| Crystal | Symmetry | Theory | Remark | Energy of mixing from Cu2ZnGeS3Te and Cu2ZnGeSe3Te in the Cm structure [meV/atom] |
|---|---|---|---|---|
| monoclinic Cu2ZnGeSeS2Te | Cm, No. 8 | HSE06 | doubtful: it includes the strain energy of another functional's geometry | 8.956 |